Calculated properties

Al₃InAs₄ (P4̄3m, No. 215) | r2SCAN with spin-orbit coupling | r2SCAN valence-band split-off energy: 0.312 eV | VBM spin splitting (r2SCAN): 0.000 meV | CB-edge spin splitting Δc from r2SCAN: 0.000 meV | valley splitting Δv of the valence band edge at the r²SCAN level: 0.000 meV
GaAgTe₂ (I4̄2d, No. 122) | r2SCAN with spin-orbit coupling | r2SCAN valence-band split-off energy: 0.682 eV | VBM spin splitting (r2SCAN): 14 meV | r²SCAN linear spin-splitting constant α_VBM: 0.44 eV Å | proportion of Rashba-type spin texture at the VB edge calculated with r²SCAN: 0.00 % | single-axis spin fraction at the valence band edge in r²SCAN: 50 %
GaCuTeSe (I2₁2₁2₁, No. 24) | r2SCAN with spin-orbit coupling | r2SCAN valence-band split-off energy: 0.363 eV | VBM spin splitting (r2SCAN): 0.000 meV | r²SCAN linear spin-splitting constant α_VBM: 0.15 eV Å | proportion of Rashba-type spin texture at the VB edge calculated with r²SCAN: 0.00 % | single-axis spin fraction at the valence band edge in r²SCAN: 87 %
stannite CdCu₂SiTe₄ (I4̄2m, No. 121) | r2SCAN with spin-orbit coupling | r2SCAN valence-band split-off energy: 0.516 eV | VBM spin splitting (r2SCAN): 0.000 meV | r²SCAN linear spin-splitting constant α_VBM: 0.11 eV Å | proportion of Rashba-type spin texture at the VB edge calculated with r²SCAN: 0.00 % | single-axis spin fraction at the valence band edge in r²SCAN: 50 %